Calculated properties

Cs5AsS4Cl2 (Amm2) | r²SCAN+rVV10 | magnitude of e²qQ/h at the Cl site 2.73 MHz | highest pure quadrupole resonance frequency of chlorine 1.38 MHz
ZnMn2F6 (Pnnm) | r²SCAN+U | magnitude of e²qQ/h at the Mn site 12.1 MHz | highest pure quadrupole resonance frequency of manganese 3.32 MHz
CuCoTi (Cmcm) | DFT (r2SCAN) | magnitude of e²qQ/h at the Co site 39.4 MHz | highest pure quadrupole resonance frequency of cobalt 7.78 MHz | electric field gradient V$_{zz}$ at Cu 4.09 ×10²¹ V/m² | asymmetry parameter of the electric field gradient at Cu 0.05 | magnitude of e²qQ/h at the Cu site 21.8 MHz | highest pure quadrupole resonance frequency of copper 10.9 MHz
ordered Sr$_{0.5}$Ca$_{0.5}$Te (P4/mmm) | r²SCAN+rVV10 | magnitude of e²qQ/h at the Ca site 0.033 MHz | highest pure quadrupole resonance frequency of calcium 0.007 MHz
ZnBiRbTe$_3$ (P2$_1$/m) | r²SCAN+rVV10 | magnitude of e²qQ/h at the Bi site 64.3 MHz | highest pure quadrupole resonance frequency of bismuth 10.5 MHz | electric field gradient V$_{zz}$ at Zn -1.60 ×10²¹ V/m² | asymmetry parameter of the electric field gradient at Zn 0.19 | magnitude of e²qQ/h at the Zn site 4.72 MHz | highest pure quadrupole resonance frequency of zinc 1.41 MHz
MnCuP$_2$O$_7$ (C2) | r²SCAN+U | magnitude of e²qQ/h at the Mn site 67.7 MHz | highest pure quadrupole resonance frequency of manganese 20.1 MHz | electric field gradient V$_{zz}$ at P 6.43 ×10²¹ V/m² | asymmetry parameter of the electric field gradient at P 0.14
InCuPd$_2$ (I4/mmm) | DFT (r2SCAN) | magnitude of e²qQ/h at the Cu site 11.5 MHz | highest pure quadrupole resonance frequency of copper 5.76 MHz | electric field gradient V$_{zz}$ at In -4.77 ×10²¹ V/m² | asymmetry parameter of the electric field gradient at In 0.00 | magnitude of e²qQ/h at the In site 89.1 MHz | highest pure quadrupole resonance frequency of indium 14.8 MHz
Al$_7$ZnLa$_2$ (P$\bar{4}$m2) | DFT (r2SCAN) | magnitude of e²qQ/h at the Zn site 10.3 MHz | highest pure quadrupole resonance frequency of zinc 3.08 MHz
KBS$_2$O$_8$ (P4/ncc) | DFT (r2SCAN) | magnitude of e²qQ/h at the B site 0.148 MHz | highest pure quadrupole resonance frequency of boron 0.074 MHz | electric field gradient V$_{zz}$ at S -6.98 ×10²¹ V/m² | asymmetry parameter of the electric field gradient at S 0.79 | magnitude of e²qQ/h at the S site 11.7 MHz | highest pure quadrupole resonance frequency of sulfur 6.44 MHz
BaCuGa (P-1) | r²SCAN+rVV10 | magnitude of e²qQ/h at the Cu site 18.4 MHz | highest pure quadrupole resonance frequency of copper 10.3 MHz | electric field gradient V$_{zz}$ at Ga 4.09 ×10²¹ V/m² | asymmetry parameter of the electric field gradient at Ga 0.71 | magnitude of e²qQ/h at the Ga site 16.9 MHz | highest pure quadrupole resonance frequency of gallium 9.16 MHz
TiInNaCl$_6$ (P312) | r²SCAN+U+rVV10 | magnitude of e²qQ/h at the In site 3.23 MHz | highest pure quadrupole resonance frequency of indium 0.539 MHz | electric field gradient V$_{zz}$ at Ti 0.14 ×10²¹ V/m² | asymmetry parameter of the electric field gradient at Ti 0.00 | magnitude of e²qQ/h at the Ti site 0.837 MHz | highest pure quadrupole resonance frequency of titanium 0.179 MHz
ZrTa3Ni2 (Fmm2) | DFT (r2SCAN) | magnitude of e²qQ/h at the Ni site 11.4 MHz | highest pure quadrupole resonance frequency of nickel 5.78 MHz
BiGaLa$_4$N (Cmcm) | r²SCAN+rVV10 | magnitude of e²qQ/h at the Bi site 147 MHz | highest pure quadrupole resonance frequency of bismuth 23.6 MHz | electric field gradient V$_{zz}$ at N 2.24 ×10²¹ V/m² | asymmetry parameter of the electric field gradient at N 0.10 | magnitude of e²qQ/h at the N site 1.11 MHz | highest pure quadrupole resonance frequency of nitrogen 0.858 MHz
InMgBa (Pnma) | DFT (r2SCAN) | magnitude of e²qQ/h at the Mg site 1.10 MHz | highest pure quadrupole resonance frequency of magnesium 0.329 MHz | electric field gradient V$_{zz}$ at In -3.01 ×10²¹ V/m² | asymmetry parameter of the electric field gradient at In 0.50 | magnitude of e²qQ/h at the In site 56.2 MHz | highest pure quadrupole resonance frequency of indium 9.17 MHz
In$_2$K$_2$Rb$_4$O$_5$ (C2/m) | DFT (r2SCAN) | magnitude of e²qQ/h at the In site 202 MHz | highest pure quadrupole resonance frequency of indium 33.2 MHz
Fe$_5$MnSc$_2$B$_2$ (P4/mbm) | DFT (r2SCAN) | magnitude of e²qQ/h at the Mn site 16.8 MHz | highest pure quadrupole resonance frequency of manganese 5.04 MHz | electric field gradient V$_{zz}$ at B -0.29 ×10²¹ V/m² | asymmetry parameter of the electric field gradient at B 0.43 | magnitude of e²qQ/h at the B site 0.282 MHz | highest pure quadrupole resonance frequency of boron 0.145 MHz
Fe$_3$AsN (I4/mcm) | DFT (r2SCAN) | magnitude of e²qQ/h at the N site 0.678 MHz | highest pure quadrupole resonance frequency of nitrogen 0.509 MHz
clinopyroxene MnCaGe$_2$O$_6$ | r²SCAN+U | magnitude of e²qQ/h at the Mn site 4.93 MHz | highest pure quadrupole resonance frequency of manganese 1.48 MHz | electric field gradient V$_{zz}$ at Ge -11.5 ×10²¹ V/m² | asymmetry parameter of the electric field gradient at Ge 0.57 | magnitude of e²qQ/h at the Ge site 54.7 MHz | highest pure quadrupole resonance frequency of germanium 8.88 MHz
Na2Li2MoO4 (P-1) | r²SCAN+U | magnitude of e²qQ/h at the Li site 0.117 MHz | highest pure quadrupole resonance frequency of lithium 0.064 MHz | electric field gradient V$_{zz}$ at Mo 8.87 ×10²¹ V/m² | asymmetry parameter of the electric field gradient at Mo 0.15 | magnitude of e²qQ/h at the Mo site 4.72 MHz | highest pure quadrupole resonance frequency of molybdenum 1.41 MHz
PdCs$_6$Sb$_2$ (R$\bar{3}$m) | r²SCAN+rVV10 | magnitude of e²qQ/h at the Sb site 75.0 MHz | highest pure quadrupole resonance frequency of antimony 22.5 MHz
Mg(OH)F (Pnma) | DFT (r2SCAN) | magnitude of e²qQ/h at the O site 7.71 MHz | highest pure quadrupole resonance frequency of oxygen 2.31 MHz | electric field gradient V$_{zz}$ at H 4.38 ×10²¹ V/m² | asymmetry parameter of the electric field gradient at H 0.00 | magnitude of e²qQ/h at the H site 0.303 MHz | highest pure quadrupole resonance frequency of hydrogen 0.227 MHz
Ba2 F8 Th1 (I4/mmm) | DFT (r2SCAN) | magnitude of e²qQ/h at the Th site 898 MHz | highest pure quadrupole resonance frequency of thorium 269 MHz | electric field gradient V$_{zz}$ at F 2.27 ×10²¹ V/m² | asymmetry parameter of the electric field gradient at F 0.72
BiInMg$_6$ (P4/mmm) | DFT (r2SCAN) | magnitude of e²qQ/h at the Bi site 34.3 MHz | highest pure quadrupole resonance frequency of bismuth 5.72 MHz
Ga$_3$V$_2$Hf$_3$ (P6$_3$/mcm) | DFT (r2SCAN) | magnitude of e²qQ/h at the V site 4.46 MHz | highest pure quadrupole resonance frequency of vanadium 0.956 MHz | electric field gradient V$_{zz}$ at Ga 6.00 ×10²¹ V/m² | asymmetry parameter of the electric field gradient at Ga 0.17 | magnitude of e²qQ/h at the Ga site 24.8 MHz | highest pure quadrupole resonance frequency of gallium 12.5 MHz
NiCoLa$_2$C (P4/mmm) | DFT (r2SCAN) | magnitude of e²qQ/h at the Co site 97.2 MHz | highest pure quadrupole resonance frequency of cobalt 20.8 MHz | electric field gradient V$_{zz}$ at Ni 1.17 ×10²¹ V/m² | asymmetry parameter of the electric field gradient at Ni 0.00 | magnitude of e²qQ/h at the Ni site 4.60 MHz | highest pure quadrupole resonance frequency of nickel 2.30 MHz
ZnCoMo (I4mm) | DFT (r2SCAN) | magnitude of e²qQ/h at the Co site 13.2 MHz | highest pure quadrupole resonance frequency of cobalt 2.78 MHz | electric field gradient V$_{zz}$ at Zn -1.08 ×10²¹ V/m² | asymmetry parameter of the electric field gradient at Zn 0.00 | magnitude of e²qQ/h at the Zn site 3.18 MHz | highest pure quadrupole resonance frequency of zinc 0.955 MHz
SnCu$_2$KF$_8$ (P$\bar{1}$) | r²SCAN+U | magnitude of e²qQ/h at the Cu site 36.2 MHz | highest pure quadrupole resonance frequency of copper 20.8 MHz | electric field gradient V$_{zz}$ at Sn -3.59 ×10²¹ V/m² | asymmetry parameter of the electric field gradient at Sn 0.93
CrSrRbF$_6$ (Imma) | r²SCAN+U | magnitude of e²qQ/h at the Sr site 61.9 MHz | highest pure quadrupole resonance frequency of strontium 9.82 MHz | electric field gradient V$_{zz}$ at Cr 6.44 ×10²¹ V/m² | asymmetry parameter of the electric field gradient at Cr 0.01 | magnitude of e²qQ/h at the Cr site 23.3 MHz | highest pure quadrupole resonance frequency of chromium 11.7 MHz
CaReO$_4$Cl·2H$_2$O (Cmcm) | DFT (r2SCAN) | magnitude of e²qQ/h at the Re site 263 MHz | highest pure quadrupole resonance frequency of rhenium 71.2 MHz | electric field gradient V$_{zz}$ at H 3.35 ×10²¹ V/m² | asymmetry parameter of the electric field gradient at H 0.12 | magnitude of e²qQ/h at the H site 0.232 MHz | highest pure quadrupole resonance frequency of hydrogen 0.181 MHz
Hf2SbAs (P63/mmc) | DFT (r2SCAN) | magnitude of e²qQ/h at the Sb site 34.4 MHz | highest pure quadrupole resonance frequency of antimony 10.3 MHz | electric field gradient V$_{zz}$ at As 1.35 ×10²¹ V/m² | asymmetry parameter of the electric field gradient at As 0.00 | magnitude of e²qQ/h at the As site 10.2 MHz | highest pure quadrupole resonance frequency of arsenic 5.09 MHz
Ru$_3$VTa$_2$ (Pmma) | DFT (r2SCAN) | magnitude of e²qQ/h at the V site 1.27 MHz | highest pure quadrupole resonance frequency of vanadium 0.261 MHz
HfInTe$_2$ (P$\bar{3}$m1) | r²SCAN+rVV10 | magnitude of e²qQ/h at the Hf site 665 MHz | highest pure quadrupole resonance frequency of hafnium 143 MHz | electric field gradient V$_{zz}$ at Te 7.92 ×10²¹ V/m² | asymmetry parameter of the electric field gradient at Te 0.00